crystal, system, method, remark, result
isolated AlN(0001) slab of 7 cation planes built from the P6_3mc wurtzite phase, "2×2 cell, with 3 × (OH⁻ added on the positive face and H⁺ added on the negative face), doped with 1 Y for Al per 33 Å² cell, dopants in the outermost cation layer at the polarization's negative face", one-shot HSE06 on r²SCAN+rVV10 orbitals and geometries, not checked against measurements; includes a lasting rearrangement of the host, solution energy (taking up rock-salt YN and giving off wurtzite AlN) 2.565 eV per Y
unsupported (111) nanosheet comprising 6 cationic layers of m-Hf₀.₅Zr₀.₅O₂ (P21/c), "Hf and Zr in alternate planes, bare, doped with 2 Y for Hf and 1 O vacancy per 49 Å² cell, dopants in the outermost cation layer", one-shot HSE06 on r²SCAN+rVV10 orbitals and geometries, not checked against measurements, "dopant solution energy (bixbyite Y₂O₃ consumed, monoclinic HfO₂ formed) -0.277 eV per Y"
Pca2_1 HfO₂ (010) slab in vacuum (6 cation layers), "polar axis c, 2×1 cell, bare, doped with 2 Y for Hf and 1 O vacancy per 53 Å² cell, dopants in the second cation layer at the face with the higher vacuum level before doping", one-shot HSE06 on r²SCAN+rVV10 orbitals and geometries, not checked against measurements, "dopant solution energy (bixbyite Y₂O₃ consumed, monoclinic HfO₂ formed) -0.267 eV per Y"
I41/amd TiO₂ (anatase) as a freestanding (101) slab 6 cation layers thick, "2×1 cell, bare, doped with 1 Y for Ti and 1 interstitial H per 39 Å² cell, dopants in the second cation layer", LDA on r²SCAN+rVV10 geometries, not checked against measurements, solution energy (taking up bixbyite Y2O3 and H2O and giving off rutile TiO2) 0.296 eV per Y; change in the vacuum level difference across the slab relative to the undoped slab (surface closer to the dopants minus surface farther away) -0.20 eV